DFT results

We ran GAM on FePSe (P21/c) (-0.75% uniaxial strain along [001]) and found that its orientationally averaged effective hole mass (harmonic average) is 0.943 m₀.
When NiIr7 (I4/mmm) is calculated with SG4, the volume is 13.7 Å3/atom.